DFT results

According to DFT (r2SCAN), tetragonal Cd1 Ce1 Pd6 (#123) has a unscreened plasma energy of free electrons of 3.14 eV, a least unscreened plasma energy over polarisations of 2.95 eV, a lowest plasmon of 9.87 eV, a sunlight absorbed by an opaque piece of 45 %, a daylight through a 10 nm film of 19 % and a width of hyperbolic range of 0.00 eV.

According to DFT (r2SCAN), hexagonal B4 Hf1 Mn1 (#191) has a unscreened plasma energy of free electrons of 2.95 eV, a least unscreened plasma energy over polarisations of 2.23 eV, a lowest plasmon of 23.29 eV, a sunlight absorbed by an opaque piece of 46 %, a daylight through a 10 nm film of 23 % and a width of hyperbolic range of 0.00 eV.

At the DFT (r2SCAN) level, tetragonal P2 Pa1 Pd1 (#139) shows a unscreened plasma energy of free electrons of 2.79 eV, a least unscreened plasma energy over polarisations of 0.99 eV, a lowest plasmon of 17.47 eV, a sunlight absorbed by an opaque piece of 46 %, a daylight through a 10 nm film of 22 % and a width of hyperbolic range of 0.12 eV.

At the DFT (r2SCAN) level, BaLaIn4 (F-43m) shows a unscreened plasma energy of free electrons of 3.90 eV, a lowest plasmon of 10.98 eV, a plasmonic quality −ε1/ε2 at 633 nm of 0.06, a sunlight absorbed by an opaque piece of 37 %, a daylight through a 10 nm film of 20 % and a mean interband ε2 from 800 to 2500 nm of 47.

According to DFT (r2SCAN), tetragonal Cu1 In2 Ti1 (#123) has a unscreened plasma energy of free electrons of 3.64 eV, a least unscreened plasma energy over polarisations of 3.33 eV, a lowest plasmon of 13.37 eV, a sunlight absorbed by an opaque piece of 49 %, a daylight through a 10 nm film of 25 % and a width of hyperbolic range of 0.00 eV.

According to DFT (r2SCAN), cubic Al1 Co1 Pd1 Sc1 (#216) has a unscreened plasma energy of free electrons of 4.08 eV, a lowest plasmon of 15.01 eV, a plasmonic quality −ε1/ε2 at 633 nm of 0.04, a sunlight absorbed by an opaque piece of 45 %, a daylight through a 10 nm film of 29 % and a mean interband ε2 from 800 to 2500 nm of 27.

At the DFT (r2SCAN) level, tetragonal Ir1 Ni9 Zn2 (#123) shows a unscreened plasma energy of free electrons of 4.65 eV, a least unscreened plasma energy over polarisations of 4.04 eV, a plasmonic quality −ε1/ε2 at 633 nm of 0.58, a sunlight absorbed by an opaque piece of 29 %, a daylight through a 10 nm film of 20 % and a width of hyperbolic range of 0.00 eV.

At the DFT (r2SCAN) level, orthorhombic B7 Co1 Nb3 (#63) shows a unscreened plasma energy of free electrons of 3.49 eV, a lowest plasmon of 23.42 eV, a plasmonic quality −ε1/ε2 at 633 nm of 0.20, a sunlight absorbed by an opaque piece of 38 %, a daylight through a 10 nm film of 20 % and a width of hyperbolic range of 0.00 eV.

According to DFT (r2SCAN), tetragonal Al4 Cu1 (#87) has a unscreened plasma energy of free electrons of 9.98 eV, a least unscreened plasma energy over polarisations of 9.63 eV, a lowest plasmon of 16.05 eV, a plasmonic quality −ε1/ε2 at 633 nm of 0.90, a sunlight absorbed by an opaque piece of 15 % and a daylight through a 10 nm film of 12 %.

According to DFT (r2SCAN), γ-TiH (P42/mmc) has a unscreened plasma energy of free electrons of 3.31 eV, a least unscreened plasma energy over polarisations of 2.53 eV, a lowest plasmon of 5.55 eV, a sunlight absorbed by an opaque piece of 45 %, a daylight through a 10 nm film of 24 % and a width of hyperbolic range of 0.00 eV.

According to DFT (r2SCAN), tetragonal In1 Sn2 Sr1 (#123) has a unscreened plasma energy of free electrons of 6.28 eV, a least unscreened plasma energy over polarisations of 3.42 eV, a lowest plasmon of 11.63 eV, a plasmonic quality −ε1/ε2 at 633 nm of 0.03, a sunlight absorbed by an opaque piece of 30 % and a daylight through a 10 nm film of 16 %.

According to DFT (r2SCAN), tetragonal Ga1 Mn1 Pt1 Zn1 (#119) has a unscreened plasma energy of free electrons of 3.58 eV, a least unscreened plasma energy over polarisations of 3.24 eV, a lowest plasmon of 15.93 eV, a sunlight absorbed by an opaque piece of 44 %, a daylight through a 10 nm film of 16 % and a width of hyperbolic range of 0.00 eV.